r²SCAN with semicore states gives an O atom (bonded to 2 In and 1 Zn at 1.99 to 2.08 Å) in amorphous InGaZnO4 (defect-free, quenched sample 5) (remark: such values missed their lab check; a learned potential made the glass) a ¹⁷O QCC (C_Q) of 3.18 MHz.